{"formula": "calcite-type scandium orthoborate", "xc": "PBE", "density [g/cm3]": 3.36, "E_compound − E_competing phases [meV per atom]": -22, "atomization energy per atom [eV/atom]": 6.96, "lab value": "density 3.45 g/cm³ (calcite type)"}
{"formula": "ScMgAu4", "sg": "P4/mmm", "xc": "r2SCAN", "density [g/cm3]": 13.15, "E_compound − E_competing phases [meV per atom]": 28, "atomization energy per atom [eV/atom]": 3.88, "N(EF) [per eV per atom]": 0.44}
{"formula": "KTaWO6", "sg": "P41", "xc": "r2SCAN", "density [g/cm3]": 5.92, "E_compound − E_competing phases [meV per atom]": 10, "atomization energy per atom [eV/atom]": 6.44}
{"formula": "copper oxide Cu₃O₄", "sg": "Fm3̄m", "xc": "r2SCAN", "density [g/cm3]": 4.83, "atomization energy per atom [eV/atom]": 3.78, "N(EF) [per eV per atom]": 0.30}